formula  space group  method  θD^el [K]
MgRhZr  Pnma, no. 62  PBEsol  326.4